Computed values

Task: estimate the r2SCAN+rVV10 result for Fr2VS2 [Ibam].
Answer: average Bader volume of Fr 42.2 Å^3, average Bader volume of V 12.8 Å^3 and average Bader volume of S 34.5 Å^3

Task: estimate the DFT-r2SCAN result for cubic Ca₃Ru₄Si₄ [I-43m].
Answer: number of electrons in occupied 4d states per Ru atom 7.7, occupied Ru 4d band center relative to the Fermi level -2.51 eV, number of electrons in occupied 3p states per Si atom 3.0 and occupied Si 3p band center relative to the Fermi level -3.16 eV

Task: estimate the DFT-r2SCAN result for RhPtCu3 [C2/m].
Answer: number of electrons in occupied 4d states per Rh atom 8.4, occupied Rh 4d band center relative to the Fermi level -2.69 eV, number of electrons in occupied 5d states per Pt atom 9.0, occupied Pt 5d band center relative to the Fermi level -3.69 eV, number of electrons in occupied 3d states per Cu atom 9.8 and occupied Cu 3d band center relative to the Fermi level -2.65 eV

Task: estimate the DFT-r2SCAN result for monoclinic Au₈Zn₂Al [C2/m].
Answer: theoretical VBM–CBM gap 0.00 eV

Task: estimate the r2SCAN+U result for orthorhombic BaMoF₅ [P2₁2₁2₁].
Answer: energy separation between the spin-up and spin-down valence band maxima 3.02 eV and opposite-spin conduction band edge above the CBM 0.04 eV

Q: What does DFT-r2SCAN give for alpha-ThSi2-type lanthanum digermanide?
A: The zz component of the La electric-field-gradient tensor in its principal axis system is 3.00 ×10²¹ V/m², the EFG asymmetry parameter η at the La site is 0.00, the magnitude of CQ(La) is 14.9 MHz, the La NQR frequency ν_NQR (highest line) is 3.20 MHz, the zz component of the Ge electric-field-gradient tensor in its principal axis system is -10.5 ×10²¹ V/m² and the EFG asymmetry parameter η at the Ge site is 0.06.

Q: What does DFT-r2SCAN give for tetragonal ScPd₅Ga₂ [I4/mmm]?
A: The N_3d(EF) of Sc in states/(eV·Sc atom) is 0.24, the N_4d(EF) of Pd in states/(eV·Pd atom) is 0.16, the N_4s(EF) of Ga in states/(eV·Ga atom) is 0.029 and the N_4p(EF) of Ga in states/(eV·Ga atom) is 0.24.

Task: estimate the DFT-r2SCAN result for La6Ni2Ga [Immm].
Answer: intraband plasma frequency 1.93 eV, RMS Fermi velocity 2.29 ×10⁵ m/s, ρ0 × λ 32.7 ×10⁻¹⁶ Ω m², ħω_p,min 1.81 eV, largest principal value of ωp 2.03 eV and ρ0λ along the best axis 31.1 ×10⁻¹⁶ Ω m²

Task: estimate the DFT-r2SCAN result for YFe2B2C [I4/mmm].
Answer: maximum ρλ over the transport axes 67.8 ×10⁻¹⁶ Ω m²

Q: What does DFT-r2SCAN give for rhombohedral Ba₃CaAl₈ [R3m]?
A: The imaginary dielectric function ε2 (interband only) at 3 eV is 13 and the imaginary dielectric function ε2 (interband only) at 5 eV is 4.8.

Task: estimate the DFT-r2SCAN result for orthorhombic Tb₂Ni₂Zn [Immm].
Answer: compression modulus 94 GPa

Task: estimate the DFT-r2SCAN result for orthorhombic Sc₃Mg₁₃ [Amm2].
Answer: width of the photon-energy range with hyperbolic dispersion 0.00 eV and average interband ε₂ between 800 and 2500 nm 57

Q: What does r2SCAN+rVV10 give for triclinic C₃H₄KN₉O₃ [P-1]?
A: The shortest K–N bond length is 2.75 Å.

Task: estimate the DFT-r2SCAN result for tetragonal W₄Rh₅Zn [P4/mmm].
Answer: average Bader volume of W 13.9 Å^3, average Bader volume of Rh 15.4 Å^3 and average Bader volume of Zn 11.0 Å^3

Q: What does DFT-r2SCAN give for tetragonal TiPdCd [P4/nmm]?
A: The ΔHf is -0.42 eV atom⁻¹.

Q: What does DFT-r2SCAN give for orthorhombic Ta₁₁W [Cmmm]?
A: The mean atomic volume is 17.8 Å³/atom.